First-principles data

We ran RPBE at r2SCAN's lattice on F on Te's site in zinc-blende CdTe (F-43m) (charge -1, C2v symmetry, local vibrational mode: the highest of 2, an asymmetric Cd-F-Cd stretch) and found that its harmonic wavenumber (64-site cell, one k-point) is 305 cm-1.
When the band of the wag of NH2 bonded to Hf (mixed with the torsion of NH2 bonded to Hf; one mode per cell) at the reacting site after the step N-HfCl2(NH2)* + NH3 → N-HfCl(NH2)2* + HCl (earlier: HfCl4 binds at N-H and loses Cl as HCl, then NH3 replaces the grafted group's Cl with NH2, releasing HCl) on β-Si3N4(0001) with 6.0 NH2 and 6.0 NH per nm² (1.5 nm² cell) is calculated with rev-vdW-DF2 (remark: such values missed their lab check in r2SCAN+rVV10; the product may have lower forms; less sure, as it couples to atoms that were held), the harmonic wavenumber is 471 cm-1.
We ran rev-vdW-DF2 on the band of the C-C stretch of CH bonded to two C and Ru (mixed with the skeletal bend at Ru bonded to two C and 9 Ru; bend of CH bonded to two C and Ru; the 3rd highest in wavenumber of 4 such; one mode per cell) at the reacting site after the step C5H5* → C5H4* + H* (earlier: Cp is adsorbed alone) on clean (0001) surface of ruthenium (A_cell = 1.0 nm²) (remark: such values missed their lab check in r2SCAN+rVV10; the product may have lower forms) and found that its harmonic wavenumber is 986 cm-1.
When a vacancy–silicon defect pair (VIn–SiIn) in CuAu-I ordered In0.5Ga0.5As (P-4m2) (In and Ga in alternate (001) planes (the real alloy is mostly random), charge -1, Cs symmetry, local vibrational mode: the 3rd highest of 3) is calculated with r2SCAN (remark: a nearby empty level may soften the modes too much), the harmonic wavenumber is 335 cm-1, the harmonic wavenumber (64-site cell, one k-point) is 347 cm-1 and the harmonic wavenumber (³⁰Si in place of ²⁸Si at the defect's Si) is 326 cm-1.
We ran r2SCAN+rVV10 on the band of the antisymmetric C-H stretch of CH3 bonded to C (4 modes per cell) at the reacting site after the step O-H* + Ru(EtCp)(dmpd) → O-Ru(dmpd)* + EtCpH (dmpd = 2,4-dimethylpentadienyl) on α-cristobalite SiO2(101) surface with 4.9 single silanol groups per nm² (A_cell = 1.6 nm²) (remark: such values missed their lab check in r2SCAN+rVV10; the product may have lower forms) and found that its harmonic wavenumber (intensity-weighted mean) is 3084 cm-1, its anharmonic wavenumber (Morse estimate) is 2956 cm-1 and its harmonic wavenumber with D in place of H is 2281 cm-1.
When the band of the bend of OH bonded to two Hf (mixed with the symmetric Hf-O stretch of OH bonded to two Hf; the 5th highest in wavenumber of 5 such; 2 modes per cell) at the reacting site before the step O-H* + MoO2Cl2 → O-MoO2Cl* + HCl on a-HfO2 with 6.7 surface OH sites per nm² (A_cell = 1.2 nm²) is calculated with r2SCAN+rVV10 (remark: such values missed their lab check in r2SCAN+rVV10; one small patch, and a learned potential made the glass; less sure, as it couples to atoms that were held), the harmonic wavenumber (intensity-weighted mean) is 455 cm-1 and the harmonic wavenumber with D in place of H is 338 cm-1.
When the band of the O-H stretch of weakly hydrogen-bonded OH bonded to Ga (one mode per cell) at the reacting site before the step O-SiH2(NHtBu)* + H2O → O-SiH2(OH)* + tBuNH2 (earlier: SiH2(NHtBu)2 binds at O-H and loses NHtBu as tBuNH2) on a-InGaZnO4 with 6.9 surface OH sites per nm² (A_cell = 1.2 nm²) is calculated with r2SCAN+rVV10 (remark: such values missed their lab check in r2SCAN+rVV10; one small patch, and a learned potential made the glass), the harmonic wavenumber is 3817 cm-1 and the harmonic wavenumber with D in place of H is 2778 cm-1.
We ran PBEsol on the band of the Si-O stretch of OH bonded to Si (mixed with the bend of OH bonded to Si; motion of the slab's own bonds; the higher in wavenumber of 2 such; one mode per cell) at the reacting site after the step H2O(g) → OH* + H* (at the two atoms of one dimer (bare Si and bare Ge)) on H/Si(001)-(2×1) (fully covered apart from the reacting sites) (A_cell = 2.4 nm²) (remark: the product may have lower forms) and found that its harmonic wavenumber is 857 cm-1.
When the band of the bend of OH bonded to three Mo (the higher in wavenumber of 2 such; one mode per cell) at the reacting site before the step OH* → O* + H* (earlier: OH is adsorbed alone) on clean (110) surface of molybdenum (A_cell = 1.1 nm²) is calculated with PBEsol (remark: such values missed their lab check in r2SCAN+rVV10), the harmonic wavenumber is 588 cm-1.
When a hydrogen–vacancy defect pair (H(i)–V(O)) in cubic yttrium oxide (charge -1, C1 symmetry, local vibrational mode: the highest of 3) is calculated with HSE06 at r2SCAN's lattice, the harmonic wavenumber is 1134 cm-1.
We ran r2SCAN on an oxygen–boron defect pair (O(i)–B(Si)) in zinc-blende Si0.5Ge0.5 (an ordered alloy, charge -1, C1 but nearly Cs symmetry, local vibrational mode: the highest of 6, mainly a stretch of Si-O) (remark: the structure may be metastable in r2SCAN) and found that its harmonic wavenumber is 1032 cm-1, its harmonic wavenumber (64-site cell, one k-point) is 1032 cm-1, its harmonic wavenumber (¹⁸O in place of ¹⁶O at the defect's O) is 987 cm-1 and its harmonic wavenumber (³⁰Si in place of ²⁸Si at a Si 1.60 Å from the defect's O) is 1025 cm-1.
When an indium–aluminum defect pair (InZn–AlZn) in zinc selenide (charge 0, Cs symmetry, local vibrational mode: the highest of 3, mainly a stretch of Se-Al) is calculated with RPBE at r2SCAN's lattice, the harmonic wavenumber (64-site cell, one k-point) is 356 cm-1.